Within LAK on r2SCAN geometries, an O atom (bonded to 2 In and 2 Ga; 2.61 Å from the defect) at an O vacancy holding one H (charge +1; as H on metal; the missing O was bonded to 1 In, 1 Ga and 1 Zn; nearest metals Ga at 2.0 Å, In at 2.3 Å, Zn at 2.5 Å, Ga at 2.8 Å and Ga at 3.2 Å) in amorphous InGaZnO4 (remark: such values missed their lab check; a learned potential made the glass) is found to have a nuclear quadrupole coupling constant C_Q of ¹⁷O of 2.38 MHz.